According to r²SCAN+rVV10//rev-vdW-DF2, the reaction Ir(CH2CHCH2)3* → Ir(CH2CHCH2)2* + CH2CHCH2* on Ir(111) precovered with 3.7 CH3C per nm² (1.61 nm² cell) (remark: the same calculation in rev-vdW-DF2 missed its lab check on clean surfaces' barriers; it binds differently on the clean surface; the clean surface's cell may differ in width; the clean surface's value is doubtful) has an energy of the transition state less that on the clean surface, both relative to the gas of 1.77 eV.
At the RPBE//rev-vdW-DF2 level, BH₃* dissociation into BH₂* + H* on the Mo(321) surface at an acac coverage of 1.8 nm⁻² (1.67 nm² cell, acac: acetylacetonate) (remark: the layer has a lower arrangement that the search missed; the clean surface's cell may differ in width) shows an energy of the transition state less that on the clean surface, both relative to the gas of -0.11 eV.
At the rev-vdW-DF2 level, CH₃CH₂I* dissociation into CH₃CHI* + H* on the Rh(111) surface at an acac coverage of 1.9 nm⁻² (1.57 nm² cell, acac: acetylacetonate) (remark: this method missed its lab check on clean surfaces' barriers; the clean surface's cell may differ in width; the clean surface's value is doubtful) shows an energy of the transition state less that on the clean surface, both relative to the gas of 0.59 eV.
According to RPBE//rev-vdW-DF2, the reaction (CH3)2NNH2* → CH3N(CH2)NH2* + H* on Ru(0001) precovered with 1.9 chd per nm² (1.59 nm² cell, chd: 1,3-cyclohexadiene) (remark: the clean surface's cell may differ in width) has an energy of the transition state less that on the clean surface, both relative to the gas of 0.72 eV.